DFT results

Within rev-vdW-DF2, PtZrS$_{4}$ [P2/m] (biaxially strained by -1% in the (100) plane) is found to have a directionally averaged hole effective mass (harmonic mean) of 0.557 mₑ, a strain energy per atom of 1.878 meV atom⁻¹ and a mean in-plane stress (negative in compression) of -1.496 GPa.
Within DFT-PBEsol, CdS [P63mc] (+0.5% biaxial strain in the (10-10) plane) is found to have a directionally averaged hole effective mass (harmonic mean) of 0.296 mₑ, a strain energy per atom of 0.211 meV atom⁻¹ and a mean in-plane stress (negative in compression) of 0.422 GPa. Measurements on unstrained CdS (wurtzite, zincblende) find a hole mass of 0.8 m_e (300 K).
Within DFT-PBEsol, YAlO$_{3}$ [P3m1] is found to have a directionally averaged hole effective mass (harmonic mean) of 1.360 mₑ.
ordered In$_{0.5}$Ga$_{0.5}$Se$_{0.5}$Te$_{0.5}$ [P3m1] (+3.6% [11$\bar{2}$0]/[1$\bar{1}$00] shear strain) was studied in PBE+D3(BJ) (remark: doubtful: the gap is so narrow that the bands may be inverted), where its directionally averaged hole effective mass (harmonic mean) equals 0.119 mₑ.
Within DFT-PBEsol, Ti$_{2}$HfPb$_{3}$O$_{9}$ [P4mm] (remark: doubtful: it relaxed to a cell whose proportions differ from the given one's by over 8%) is found to have a directionally averaged hole effective mass (harmonic mean) of 0.486 mₑ.
Within DFT (LDA), ordered MgS$_{0.5}$Se$_{0.5}$ [R$\bar{3}$m] is found to have a directionally averaged hole effective mass (harmonic mean) of 0.395 mₑ.
LiAgSb$_{2}$F$_{12}$ [R$\bar{3}$m] was studied in DFT-PBEsol (remark: doubtful), where its directionally averaged hole effective mass (harmonic mean) equals 4.828 mₑ.
Within DFT-r2SCAN, Al$_{3}$P$_{2}$As [Imm2] is found to have a directionally averaged hole effective mass (harmonic mean) of 0.335 mₑ.